DFT results

formula & space group & system & theory & remark & result \\
\hline
NaHf2(AsO4)3 & R-3c & neutral O vacancy, site 36f at 0.01 0.19 0.19, O-rich & r²SCAN & - & formation energy before relaxation 4.04 eV; Δμ$_{tot}$ 0.0 μ_B \\
Mg2B & R3m & (0001) surface, ending in Mg over Mg and 2 B & r²SCAN & - & average surface stress (f$_{xx}$ + f$_{yy}$)/2 (positive in tension) 1.4 N/m \\
BiNi$_{2}$SnO$_{6}$(0001) & R3 & Bi-terminated, with 3 O beneath and, on the other side, Ni-terminated, with 3 O and Sn beneath & r²SCAN & - & averaged surface energy E$_{surf}$ 0.62 J/m²; isotropic part of the mean tensile surface stress 1.8 N/m \\
CaAl$_{4}$S$_{7}$ & Pmn2$_{1}$ & $\mathrm{H_{i}}$ & HSE06 & - & (+1/-1) CTL above the VBM 2.48 eV; (+1/-1) CTL below the CBM 2.04 eV \\
B-Ta2O5 & C2/c & interstitial Cu & DD-RSH-CAM & further charges may be stable & (+3/+2) CTL above the VBM 1.09 eV; (+3/+2) CTL below the CBM 4.62 eV; (+2/+1) CTL above the VBM 4.23 eV; (+2/+1) CTL below the CBM 1.48 eV; (+1/0) CTL above the VBM 5.68 eV; (+1/0) CTL below the CBM 0.03 eV \\
TlBiTe2 & R-3m & self-trapped hole & r2SCAN+rVV10 & no self-trapped carrier was found & E$_{trap}$ 0.00 eV \\
delta′-strontium metasilicate(10$\bar{2}$) & - & terminated by O (out of SrO), with Sr (out of SrO) and Si beneath & r²SCAN & - & surface energy σ 0.9 J/m² \\
InRhO$_{3}$ & R$\bar{3}$c & disordered solid solution & r²SCAN & - & mean In–O NN distance 2.17 Å; mean Rh–O NN distance 2.08 Å \\
WSeS & P-6m2 & neutral W vacancy, site 1d at 1/3 2/3 0.5, W-rich & r2SCAN+rVV10 & - & Δμ$_{tot}$ 0.0 μ_B \\
CaMgGe & Pnma & $\mathrm{Tm_{Ca}}$, in the growth that favours it most & r2SCAN with HSE06 band edges & further charges may be stable & defect formation energy at the valence band maximum (q = +1) 0.26 eV; defect formation energy at the valence band maximum (q = 0) 0.54 eV \\
Pd5GaAs & P4/mmm & (001) surface, ending in half a plane of As over 2 Pd & r²SCAN & - & surface energy σ 1.5 J/m² \\
NdBi$_{2}$O$_{4}$I & P4/mmm & $\mathrm{V_{I}}$ & DD-RSH-CAM & 4f levels left out & (+1/0) CTL above the VBM 2.45 eV; (+1/0) CTL below the CBM 0.00 eV \\